Calculated properties

compound & space group & case & method & remark & D(E) averaged from about 0.2 eV below to about 0.2 eV above E_F [states/eV per atom] \\
\hline
NiAgZn4 & - & (100) film, about 13 Å thick ({001} on the underlying tetragonal axes), with Cd for the outermost Zn & optPBE-vdW & - & 0.389 \\
Sc6Zn5Si & Cmmm & (010) surface, 14.0 Å film & HSE06 & - & 0.651 \\
rhombohedral NaZrS2 & R-3m & (11-20) surface plane, 5.4 Å film & LDA & - & 0.307 \\
tetragonal Pt2Pd3Cu & P4/mmm & (110) surface plane, 3.9 Å film & HSE06 & doubtful & 0.631 \\
tetragonal Ti3FeRh2 & P4/mmm & (110) surface plane, 6.2 Å film & HISS & doubtful & 0.639 \\
hexagonal Pd2AsTe & P-6m2 & (11-20) surface plane, 6.0 Å film & MGGAC & - & 0.450 \\
LaBi2Sb2 & Cmcm & (001) surface, 7.1 Å film & LDA & - & 0.560 \\
TiNiAs & Pnma & (001) surface, 10.6 Å film & r2SCAN & - & 0.938 \\